Computed values

Ge2Si (No. 156), [11-20] axis strained uniaxially by -1.5% by PBEsol => strain energy 2.199 meV atom⁻¹, uniaxial normal stress (compression negative) -2.138 GPa
sinoite (Si2N2O), -4.5% biaxial strain parallel to (001), zero out-of-plane strain by PET-MAD-S 1.6 (machine-learned potential) => strain energy 41.95 meV atom⁻¹, direction-averaged in-plane stress σip (positive for tension) -12.18 GPa
wurtzite ZnSe (No. 186), ε_biax = +3% in the (0001) plane by vdW-DF-cx => strain energy 14.45 meV atom⁻¹, direction-averaged in-plane stress σip (positive for tension) 3.221 GPa
cristobalite-type BPO4 (I-4), -3% biaxial strain in the (001) plane by PBE => strain energy 6.410 meV atom⁻¹, direction-averaged in-plane stress σip (positive for tension) -2.686 GPa
TiPtNi2Si4 (No. 6), [001] axis strained uniaxially by -0.75% by PET-OMat-S (machine-learned potential) (remark: doubtful: it relaxed to a cell whose proportions differ from the given one's by over 8%) => strain energy 0.239 meV atom⁻¹, uniaxial normal stress (compression negative) -0.698 GPa
In5Sn (No. 155), ε_biax = +1% in the (0001) plane by PBEsol (remark: doubtful) => strain energy 0.535 meV atom⁻¹
WMo (Cmmm), +1.5% shear strain between [100] and [001] by PET-MAD-S 1.6 (machine-learned potential) => strain energy 1.193 meV atom⁻¹, shear component of the stress tensor 1.589 GPa
AuCuPd (No. 10), under +2.4% shear between [100] and [010] by PBE (remark: doubtful: it includes the strain energy of another functional's geometry) => strain energy 2.496 meV atom⁻¹
In4Te2SeS (Cm), -0.75% biaxial strain in the (100) plane by PBE => strain energy 0.544 meV atom⁻¹, direction-averaged in-plane stress σip (positive for tension) -0.365 GPa
Hg4SeTe3 (No. 160), -4.5% biaxial strain parallel to (0001), zero out-of-plane strain by PBEsol => strain energy 47.23 meV atom⁻¹, direction-averaged in-plane stress σip (positive for tension) -5.550 GPa
LaCrGe3 (No. 194), [11-20] axis strained uniaxially by -3% by PET-OMat-S (machine-learned potential) => strain energy 10.14 meV atom⁻¹, uniaxial normal stress (compression negative) -5.683 GPa
MgZnSn2O6 (No. 146), ε_biax = -2% in the (0001) plane by PBEsol => strain energy 10.76 meV atom⁻¹, direction-averaged in-plane stress σip (positive for tension) -7.372 GPa
wurtzite MgTe, ε_biax = +0.5% in the (0001) plane by PET-OMat-S (machine-learned potential) => strain energy 0.332 meV atom⁻¹, direction-averaged in-plane stress σip (positive for tension) 0.308 GPa
InGa3Sb4 (No. 156), ε_biax = +3% in the (0001) plane by PBEsol+D3(BJ) => strain energy 17.06 meV atom⁻¹, direction-averaged in-plane stress σip (positive for tension) 3.142 GPa
Cd3In (No. 71), [100] axis strained uniaxially by +0.8% by PBEsol (remark: doubtful) => strain energy 0.403 meV atom⁻¹
Zr2TaNb2N5 (No. 44), [100] axis strained uniaxially by +2% by PBE (remark: doubtful) => strain energy 4.150 meV atom⁻¹
TaNbO5 (No. 6), [001] axis strained uniaxially by +0.75% by CHGNet 0.3.0+D3(BJ) (machine-learned potential) (remark: doubtful) => strain energy 0.227 meV atom⁻¹, uniaxial normal stress (compression negative) 0.706 GPa
TiPtSi (No. 62), ε_biax = -1% in the (010) plane by PET-MAD-S 1.6 (machine-learned potential) => strain energy 2.699 meV atom⁻¹, direction-averaged in-plane stress σip (positive for tension) -3.064 GPa
InGa2N2Sb (No. 44), ε_biax = +2% in the (001) plane by MACE-MPA-0 (machine-learned potential) => strain energy 4.087 meV atom⁻¹, direction-averaged in-plane stress σip (positive for tension) 1.761 GPa
B3 ZnO, ε_biax = +1% in the (111) plane by PBEsol+D3(BJ) => strain energy 1.678 meV atom⁻¹, direction-averaged in-plane stress σip (positive for tension) 2.494 GPa
Hf3Zr3CN5 (No. 8), [100] axis strained uniaxially by +2% by PET-MAD-S 1.6 (machine-learned potential) => strain energy 5.810 meV atom⁻¹, uniaxial normal stress (compression negative) 7.789 GPa
Cd2SnSiO6 (No. 146), ε_biax = -3.6% in the (10-10) plane by PET-OMat-S (machine-learned potential) => strain energy 23.56 meV atom⁻¹, direction-averaged in-plane stress σip (positive for tension) -8.922 GPa
InGa5Sc2N8 (No. 111), [001] axis strained uniaxially by +1% by GFN1-xTB (tight binding) => strain energy 0.332 meV atom⁻¹, uniaxial normal stress (compression negative) 0.894 GPa
In2PAs (No. 115), ε_biax = +2.4% in the (001) plane by GFN1-xTB (tight binding) => strain energy 5.715 meV atom⁻¹, direction-averaged in-plane stress σip (positive for tension) 1.396 GPa